| formula | symmetry | case | theory | remark | result |
|---|---|---|---|---|---|
| amorphous Ga-Zn oxide (Ga:Zn = 5:1) | - | Ga atom (bonded to 5 O; to 4 O without the defect; 2.49 Å from the defect) at interstitial H (charge -1; as a hydroxyl; nearest metals Ga at 2.4 Å, Ga at 2.5 Å, Zn at 2.8 Å, Ga at 2.9 Å and Ga at 3.0 Å) | DFT (r2SCAN) | such values missed their lab check; a learned potential made the glass; metals trap two of the electrons; includes a lasting rearrangement of the glass | quadrupole coupling C_Q of ⁷¹Ga 10.9 MHz; field-gradient asymmetry η 0.34 |
| α-quartz GeO2 | P3121 | Si on Ge's site, charge 0, C2 symmetry, local vibrational mode: the highest of 10 | DFT (r2SCAN) | its lab check passed, but had no case like this; may lie within the host's longitudinal optical band | harmonic wavenumber 1028 cm-1; harmonic wavenumber (³⁰Si in place of ²⁸Si at the defect's Si) 1020 cm-1 |
| Ta(110) + 9.8 O/nm² (adsorbed on the bare surface) | - | reaction O(g) → O(surface), A = 0.92 nm² per surface cell | rev-vdW-DF2//r2SCAN+rVV10 | r2SCAN+rVV10 missed its lab check | mean reaction energy (from zero up to this coverage) -7.96 eV |
| reaction RuCl4* + Si* → RuCl3* + SiCl* on Ru/Si-terminated CsCl-type RuSi(110) precovered with 14.4 Si per nm² | - | lateral cell area: 0.97 nm² | harmonic transition-state theory on optB88-vdW//rev-vdW-DF2 | the same calculation in rev-vdW-DF2 missed its lab check on clean surfaces' barriers; the surface itself rearranges; an adsorbed state may be short-lived; only an estimate, as no saddle converged | log10 of the forward rate constant in s⁻¹ (200 °C, per site at unit coverages) -18.0; log10 of the forward rate constant in s⁻¹ (300 °C, per site at unit coverages) -12.3; log10 of the forward rate constant in s⁻¹ (400 °C, per site at unit coverages) -8.4 |
| ZrSiO₄ (zirconium(IV) silicate) | I4₁/amd, no. 141 | Y_Zr-Y_Zr, charge -1, spin 1/2, about Cs symmetry, nucleus: O with 1 Si at 1.61 Å, 1 Y at 2.23 Å and 1 Zr at 2.23 Å, 2.97 Å from the atom with the most spin, mean of 2 alike | hybrid DFT (HSE06) | the sign means little, as η is near 1 | quadrupole coupling eQVzz/h of ¹⁷O -2.49 MHz; field-gradient asymmetry η 0.91 |
| a-GaZnO (Ga:Zn = 1:1) | - | Zn atom (bonded to 5 O; 3.63 Å from the defect) at an O vacancy (charge 0; the missing O was bonded to 1 Ga and 2 Zn; nearest metals Ga at 1.5 Å, Zn at 1.6 Å, Zn at 1.7 Å, Zn at 3.5 Å and Zn at 3.6 Å) | DFT (r2SCAN) | such values missed their lab check; a learned potential made the glass | quadrupole coupling C_Q of ⁶⁷Zn -17.1 MHz; field-gradient asymmetry η 0.88 |
| aqueous [WCl(OH)₄(H₂O)]⁻ ion | - | S = 1 state in an octahedral environment | B3LYP-D4/C-PCM with no outer waters | - | O-H bond length of the most positive H 0.972 Å; zero-point energy 202.8 kJ/mol; coordination number of W 6 |
| metal-ferroelectric-metal stack of (001)-oriented P4mm KNbO₃ and Ir(001) electrodes at zero bias | - | NbO₂-terminated bottom, KO-terminated top, 16 cation monolayers, fcc Ir electrodes strained to match the film, abrupt single-domain supercell, polarization pointing toward the top electrode | r2SCAN+rVV10 | the same calculation in HSE06 missed its lab check; sensitive to the k-mesh; a band edge is near the Fermi level in r2SCAN+rVV10, so carriers may spill into the film | electron barrier (interface that the polarization points away from) 0.24 eV; electron barrier (interface that the polarization points toward) 0.01 eV; hole barrier (interface that the polarization points away from) 1.74 eV; hole barrier (interface that the polarization points toward) 1.97 eV |
| fluorinated wurtzite ZnO(10-10), with 11.9 F per nm² | - | surface O atom (bonded to 2 Zn, and to B of the adsorbate; 1.8 Å below the adsorbate-free surface's top heavy atom) beside reacted B2H6 (rearranged), coverage 0.75 per nm² | HSE06 ΔSCF on r2SCAN+rVV10 geometries | its lab check passed, but had no case like this; the surface is metastable, as it has a lower form; other products may be lower | core-level O 1s binding energy (from the vacuum level of the adsorbate-free surface, calibrated to one measured line) 537.74 eV; core-level O 1s binding-energy shift (relative to the substrate's own line) 0.49 eV |
| thermal ALD of HfN on Hf/N-terminated HfN(100) from Hf(N(CH3)2)4, then (CH3)3CNH2 | - | doses: 10 Pa for 2 s then 100 Pa for 10 s, with 5 s purges | a mean-field microkinetic model on r2SCAN+rVV10//rev-vdW-DF2 (worse than guessing on published processes) | this model missed its lab check; the model lacks some of a nitride's states, so a lack of growth may be false; growth from the precursor alone may be false; the model has no sink for the precursor's carbon, so any that stays limits growth; no growth of HfN; that may be false, as this functional puts deposition too far uphill | net Hf growth per cycle (100 °C) 0.00 atoms/nm²; net N growth per cycle (100 °C) 0.00 atoms/nm² |
| gaseous IrCl | - | name: iridium monochloride | binary-encounter-Bethe (BEB) theory on G0W0 levels//ωB97X-D3(BJ) | not checked against measurements | electron-impact ionization rate coefficient (Maxwellian electrons, kT = 2 eV) 5.8e-16 m³/s; electron-impact ionization rate coefficient (Maxwellian electrons, kT = 3 eV) 4e-15 m³/s; electron-impact ionization rate coefficient (Maxwellian electrons, kT = 5 eV) 2.2e-14 m³/s; electron-impact ionization rate coefficient (Maxwellian electrons, kT = 10 eV) 9.4e-14 m³/s |
| clean (110) face of AlSb | - | reaction AsH2C(CH3)3(g) → AsHC(CH3)3* + H* (dissociative adsorption; AsHC(CH3)3 goes to the Al atom and H to the Sb atom) at two bonded surface atoms (bare Al and bare Sb), lateral cell area of 1.61 nm² | RPBE//r2SCAN+rVV10 | r2SCAN+rVV10 missed its lab check on barriers | activation barrier (from the adsorbed state) 1.19 eV; transition-state energy (relative to the separated reactants) 0.91 eV; reverse barrier 0.68 eV |
| AlN (aluminium nitride) | - | S_N-Zr_Al, charge q = 0, electron spin 1, symmetry ≈ C_3v | DD-PBE0 on HSE06 geometries | - | net spin on all the Al atoms 0.43 electrons; net spin on all the N atoms 0.39 electrons; net spin on all the S atoms 0.14 electrons; net spin on all the Zr atoms 1.04 electrons |
| β-phase Ga₂O₃(2̄01) with an amorphous Al₂O₃ overlayer | - | Al atom (bonded to 1 H at 1.69 Å and 3 O at 1.77 to 1.78 Å; bonded to the added H; 0.5 Å into the amorphous Al2O3 from the interface) at an O vacancy with added 2 H (charge +2; 0.6 Å into the amorphous Al2O3 from the interface) in a stack | PBEsol ΔSCF on HSE06 geometries | atoms' shifts narrowly missed their lab check; one small model of the interface; the glass has partly ordered; atoms move off their sites; the frozen core made Al's shifts 12% off in test molecules | core-level Al 2p binding-energy shift (relative to the same atom without the defect) 0.34 eV; initial-state part of the Al 2p shift (relative to the same atom without the defect) 0.57 eV; final-state (screening) part of the Al 2p shift (relative to the same atom without the defect) -0.23 eV |
| zb-Zn₀.₆₇Mg₀.₃₃O:Be with Be on 4.17% of cation sites | - | zero stress, one Zn₃₀Mg₁₆Be₂O₄₈ special quasirandom structure (SQS) | r2SCAN+rVV10 | - | effective coordination number of O 3.9; mean bond length of O 1.944 Å |
| chlorinated α-Al₂O₃ (0001), terminal Cl at 5.1 nm⁻², bridging OH at 5.1 nm⁻² | - | adsorbed product of the step O-H* + ZnEt2 → O-ZnEt* + C2H6, 0.73 nm⁻² coverage | r2SCAN on r2SCAN+rVV10 geometries | the product may have lower forms | shift of the vacuum level by the adsorbate (relative to the adsorbate-free surface) -0.23 eV |